DFT results

With r2SCAN, we obtain for Sc3Ga4Al7 (C2/m) an atomic volume of 17.2 A^3/atom.
Calculations on Zr3Ti4N8 (R-3m) with r2SCAN yield an atomic volume of 11.1 A^3/atom.